- hydrogenated amorphous silicon carbon nitride (SiCN:H) with 39 at.% H (model composition Si₃₆N₂₂C₂₈H₅₄), reaction Si-H + HBr → Si-Br + H2 of one molecule with one Si-H bond, at one 1.5 Å bond picked as typical, with the attacked Si bonded to 1 H, 1 N and 2 C, and the leaving H to 1 Si, with the molecule beside it, before it reacts: r²SCAN+rVV10 (remark: the glass is a bond-switching model) QTAIM charge of the attacked Si center 2.77 e, Bader charge of the leaving hydrogen -0.67 e, Bader effective charge of the Br atom originating from the molecule -0.22 e, partial charge (Bader) on the transferred H 0.19 e
- porous organosilicate glass (SiCOH) with two methyl groups to three Si (modelled as Si27C18O45H54), reaction Si-O + H2O → Si-OH + H-O of one molecule with one Si-O bond, at one 1.61 Å bond picked for a low transition state, with the attacked Si bonded to 4 O, and the leaving O to 2 Si at an angle of 133° to the bond, at the transition state: r²SCAN+rVV10 (remark: the glass is a bond-switching model) QTAIM charge of the attacked Si center 3.26 e, Bader charge of the leaving oxygen -1.56 e, Bader effective charge of the O atom originating from the molecule -1.40 e, partial charge (Bader) on the transferred H 0.67 e
- hydrogenated amorphous SiC with 42 atomic percent hydrogen (simulated as Si₄₀C₄₄H₆₀), reaction Si-CH3 + HCl → Si-Cl + CH4 of one molecule with one Si-CH3 bond, at one 1.87 Å bond picked for a low transition state, with the attacked Si bonded to 1 H and 3 C, and the leaving C to 3 H and 1 Si at angles of 107°, 112° and 114° to the bond, before the molecule comes: r²SCAN+rVV10 (remark: the glass is a bond-switching model) QTAIM charge of the attacked Si center 2.70 e, Bader charge of the leaving carbon -0.74 e